| Crystal | Space group | System | Functional | Remark | Result |
|---|---|---|---|---|---|
| oxygen vacancy in TiN(001)/amorphous SiO2/TiN(001) capacitor stack with 1.7 nm⁻² of additional oxygen | - | interface #2, 1.9 Å from the electrode's outermost atomic layer, first shell of 1 Si and 1 Ti, 8.6×10¹³/cm² | r2SCAN | one site in one model; only its sign was checked against measurements | shift in electron barrier height (positive if the EWF increases) 0.21 eV |
| [Co(NH3)6]³⁺ in aqueous solution | - | singlet state, octahedral geometry | ωB97M-V/SMD//B3LYP-D4 with no outer waters | - | Wiberg bond order between cobalt and the ammonia nitrogen 0.40 |
| silylation channel of the gas-phase SnCl4 + Si2H6 reaction leading to Sn(SiH3)Cl3 + SiH3Cl | - | - | PW6B95-D3(BJ)//ωB97X-D3(BJ) | not checked against measurements | enthalpy of reaction at 298 K -57.7 kJ/mol |
| Si | - | substitutional B adjacent to substitutional N, charge -1, C3v symmetry, atom: the defect's B, with 3 Si as neighbours | r2SCAN | - | Einstein wavenumber ν̃_E in the stiffest direction with the remaining atoms held fixed 648 cm-1; ν̃_E (intermediate-stiffness axis, all other atoms fixed) 641 cm-1; lowest principal Einstein frequency of the atom with the rest of the lattice held fixed 312 cm-1 |
| amorphous HfO2 with 6.7 OH per nm² | - | dichlorobis(cyclopentadienyl)hafnium adsorbed on a full inhibitor layer of bis(dimethylamino)dimethylsilane (bound by SiMe2(NMe2)2 + H* → SiC4H12N* + C2H7N; 1.7 per nm²), 1.19 nm² cell, gas at 10 Pa | transition-state theory on r2SCAN+rVV10 | not checked against measurements; one patch of a glass that a learned potential made; with estimated vibrations | log10 of the equilibrium fractional coverage of the molecular (non-dissociated) precursor state at 250 °C, ignoring its reactions -8.2 |
| amorphous Ta2O5 surface with an OH density of 4.7 nm⁻² | - | reaction Ru(EtCp)(dmpd) → Ru(EtCp)* + dmpd* (Ru(EtCp)(dmpd) = (2,4-dimethylpentadienyl)(ethylcyclopentadienyl)ruthenium), A = 1.27 nm², P = 10 Pa | transition-state theory on optB88-vdW//r2SCAN+rVV10 | r2SCAN+rVV10 missed its lab check on sticking probabilities; a lower path may exist; one patch of a glass that a learned potential made; the product can fall back, so it assumes a further step that takes 1 s; the slab has a lower form; with estimated vibrations | log10 of the net rate per site in s⁻¹ at 150 °C, ignoring competing reactions -30.6; log10 of the net rate per site in s⁻¹ at 250 °C, ignoring competing reactions -25.1; log10 of the net rate per site in s⁻¹ at 350 °C, ignoring competing reactions -23.2; log10 of the net rate per site in s⁻¹ at 450 °C, ignoring competing reactions -21.9 |
| interstitial O2 molecule in a-InGaZnO of composition In:Ga:Zn = 3:1:2 | - | at a site beside a void where it rests at charge 0 as a triplet O2 molecule, with O bonded to In at 2.64 Å, and O bonded to In at 2.53 Å, In at 2.59 Å, Fermi level at the conduction band minimum, against O2 gas | HISS | a learned potential made the glass; not checked against measurements, and a related check on crystals missed; without dispersion; one site in one model | formation energy in charge state 0 2.15 eV; formation energy in charge state -1 0.39 eV; formation energy in charge state -2 -0.83 eV |
| atomic N adsorbed on Mo(110) precovered with 10.7 O per nm² | - | 1.12 nm² cell | optB88-vdW//rev-vdW-DF2 | the same calculation in rev-vdW-DF2 missed its lab check on clean surfaces; the layer rearranges into a higher form than its reference, and a lower one may exist; the layer has a lower arrangement that the search missed | formation energy referenced to gas-phase NH3 and H2 -0.69 eV; shift in adsorption energy vs. the clean surface (positive if weaker) 0.32 eV |
| Al3Sc | Pm-3m | Co replacing Al | optB86b-vdW on r2SCAN geometries | not checked against measurements | solution energy of Co relative to bulk Co and bulk Al 0.08 eV |
| the reaction CCH2CH2CCCH2CHC* → CCH2CH2CCCHCHC* + H* on Ru(0001) | - | - | r2SCAN+rVV10//rev-vdW-DF2 | not checked against measurements | Δ_rE for separately adsorbed species -0.22 eV |
| O2 as a molecular interstitial in an amorphous oxide with cation composition In:Zn = 1:3 | - | next to a void, where at charge 0 it settles as molecular O2 in the triplet state, both O atoms lacking bonds to metal cations | HISS | a learned potential made the glass; not checked against measurements, and a related check on crystals missed; one site in one model | effective Hubbard correlation energy U of the defect -0.03 eV |
| bare TiN(100) | - | MoO2Cl2 adsorbed on a full inhibitor layer of butylphosphonic acid (bound by BuPO3H2 → PC4H10O3* + ½ H2; 5.6 per nm²), 1.78 nm² cell | optB88-vdW//r2SCAN+rVV10 | not checked against measurements | adsorption energy for molecular (undissociated) adsorption, negative if favourable -0.57 eV |